DFT results

Within PBEsol on r2SCAN geometries, dissolved Ga in NbN (P-6m2) (rich limits set by the pure elements or spontaneous vacancies, ignoring other compounds) (remark: the same calculation in r2SCAN missed its lab check) is found to have an equilibrium activation energy of diffusion by Nb vacancies, from its most stable site (Nb-rich) of 6.08 eV, an equilibrium activation energy of diffusion by N vacancies, from its most stable site (Nb-rich) of 5.63 eV, an equilibrium activation energy of diffusion by Nb vacancies, from its most stable site (N-rich) of 3.42 eV and an equilibrium activation energy of diffusion by N vacancies, from its most stable site (N-rich) of 13.61 eV.